DFT results

Calculations on vacancy-assisted silver migration in IrAl (space group Pm-3m) (substitutional on the Ir site, paired with V_Ir) with optB86b-vdW on r²SCAN geometries (remark: not checked against measurements; an upper bound; activation energies built on it missed their lab check) yield an E_m (3D) of 4.32 eV and an E_saddle,max (solute hops) − E_min (solute–vacancy pair) of 2.58 eV.
With DFT-HSE06, we obtain for diffusion of interstitial indium in bixbyite Y2O3 (path: the lowest for long-range travel, charge +1) (remark: not checked against measurements) a migration energy barrier of 1.02 eV, a migration volume (positive if pressure raises the barrier) of 4.7 Å3, a dE_m/dε for in-plane biaxial strain, (001) plane (ε > 0 in tension, min. over orientations) of -111 meV/%, a highest slope of migration energy vs. tensile biaxial strain in the (001) plane among hop orientations of 27 meV/%, a min. dE_m/dε over orientations (uniaxial stress ∥ [110], tensile ε > 0) of -44 meV/% and a maximum strain derivative of the migration barrier over orientations, uniaxial stress along [110] (tensile strain positive) of 32 meV/%.
Calculations on vacancy-assisted yttrium migration in Ti2AlN (space group P63/mmc) (substitutional on the Al site, paired with V_Al) with PBEsol on r²SCAN geometries (remark: not checked against measurements; an upper bound; activation energies built on it missed their lab check) yield an activation energy for migration within the (001) plane of 0.83 eV and an E_saddle,max (solute hops) − E_min (solute–vacancy pair) of 0.09 eV.
With optB86b-vdW on r²SCAN geometries, we obtain for Ir migration by the vacancy mechanism in TiC (space group Fm-3m) (on C's site, paired with a vacancy of C) (remark: not checked against measurements; activation energies built on it missed their lab check) an E_m (3D) of 2.54 eV and an E_saddle,max (solute hops) − E_min (solute–vacancy pair) of 2.54 eV.
With PBEsol on r²SCAN geometries, we obtain for vacancy-assisted rhenium migration in Ta2C (space group P-3m1) (substitutional on the Ta site, paired with V_Ta) (remark: not checked against measurements; a structure wasn't relaxed in its final electronic state; activation energies built on it missed their lab check) an activation energy for migration within the (001) plane of 4.11 eV, an upper bound on the 3D migration barrier of 4.11 eV and an E_saddle,max (solute hops) − E_min (solute–vacancy pair) of 4.11 eV.
With DFT-PBEsol, we obtain for diffusion of interstitial tantalum in monoclinic ZrO2 (space group P21/c) (path: the lowest for long-range travel along one line, charge +2) (remark: not checked against measurements) a migration energy barrier of 2.54 eV.
With optB86b-vdW on r²SCAN geometries, we obtain for vacancy-assisted zirconium migration in Ti2CN (space group I41/amd) (ordered compound, not a random alloy, X_Ti–V_Ti pair (X = migrating atom)) (remark: not checked against measurements; activation energies built on it missed their lab check) a diffusion barrier along [100] of 4.67 eV, an upper bound on the 3D migration barrier of 4.98 eV and an E_saddle,max (solute hops) − E_min (solute–vacancy pair) of 4.22 eV.
With RPBE, we obtain for migration of Ta vacancies along the (10-11) twin boundary in TaN with the WC structure (remark: not checked against measurements) a migration energy barrier in the [1-210] direction of 2.00 eV, a migration energy barrier in the [10-1-2] direction of 3.73 eV, a lowest-direction migration energy relative to bulk of 0.29 eV and a migration barrier in the easiest direction minus the bulk's, plus the segregation energy of -0.77 eV.
Calculations on Fe migration by the vacancy mechanism in Mo3Si (space group Pm-3n) (on Mo's site, paired with a vacancy of Mo) with RPBE on r²SCAN geometries (remark: not checked against measurements; an upper bound; activation energies built on it missed their lab check) yield an E_m (3D) of 2.15 eV and an E_saddle,max (solute hops) − E_min (solute–vacancy pair) of 1.53 eV.
With PBEsol on r²SCAN geometries, we obtain for vacancy-assisted rhenium migration in CuAl2 (space group I4/mcm) (substitutional on the Al site, paired with V_Al) (remark: not checked against measurements; activation energies built on it missed their lab check) an activation energy for migration within the (110) plane of 1.24 eV, an upper bound on the 3D migration barrier of 1.42 eV and an E_saddle,max (solute hops) − E_min (solute–vacancy pair) of 1.24 eV.
Calculations on vacancy-assisted indium migration in Pd2Si (space group P-62m) (substitutional on the Pd site, paired with V_Pd) with RPBE on r²SCAN geometries (remark: not checked against measurements; activation energies built on it missed their lab check) yield an activation energy for migration within the (001) plane of 1.23 eV, an upper bound on the 3D migration barrier of 1.70 eV and an E_saddle,max (solute hops) − E_min (solute–vacancy pair) of 1.23 eV.
Calculations on vacancy-assisted rhodium migration in HfC (space group Fm-3m) (substitutional on the Hf site, paired with V_Hf) with optB86b-vdW on r²SCAN geometries (remark: not checked against measurements; a lower path may be missing; activation energies built on it missed their lab check) yield an E_m (3D) of 4.47 eV and an E_saddle,max (solute hops) − E_min (solute–vacancy pair) of 3.24 eV.
With DFT-r2SCAN, we obtain for diffusion of the pair of substitutional S and a vacancy on Si sites along the coincidence interface of tetragonal MoSi2(110) with bcc Ta(110) (3:7 coincidence cell, rotation angle 24.7°, Ta strained by 1.4% and -3.1%) (remark: this method missed its lab check; an idealized interface) a migration energy barrier in the [-111] direction of 2.03 eV, an in-plane diffusion barrier ⊥ [-111] of 2.03 eV, a lowest-direction migration energy relative to bulk of 0.88 eV and a migration barrier in the easiest direction minus the bulk's, plus the segregation energy of -0.60 eV.
Calculations on diffusion of the interstitial H along the coincidence interface of Pnma NiSi(010) with two sheets of graphene (4:21 surface unit cell match, twist angle 12.6°, graphene strain 2.4% and 1%) with rev-vdW-DF2 (remark: the same calculation in r2SCAN missed its lab check; an idealized interface) yield a migration energy barrier in the [100] direction of 0.74 eV, a migration energy barrier in the [00-1] direction of 0.74 eV, a lowest-direction migration energy relative to bulk of 0.49 eV and a migration barrier in the easiest direction minus the bulk's, plus the segregation energy of -0.98 eV.
Calculations on diffusion of the pair of substitutional As and a vacancy on Si sites along the coincidence interface of tetragonal MoSi2(110) with Ti-terminated TiN(111) (domain-matched at 4:9 surface unit cells, 0.1° twist, TiN carrying strains of 0.9% and 0.6%) with DFT-r2SCAN (remark: this method missed its lab check; an idealized interface) yield a migration energy barrier in the [-111] direction of 2.51 eV, an in-plane diffusion barrier ⊥ [-111] of 2.51 eV, a lowest-direction migration energy relative to bulk of 1.60 eV and a migration barrier in the easiest direction minus the bulk's, plus the segregation energy of 0.30 eV.
With PBEsol on r²SCAN geometries, we obtain for diffusion of interstitial palladium in W2C (space group P-31m) (remark: not checked against measurements) an activation energy for migration within the (001) plane of 1.71 eV, an E_m (3D) of 3.25 eV and a transition-state solution energy of Pd, highest saddle, vs. elemental bulk Pd of 5.87 eV.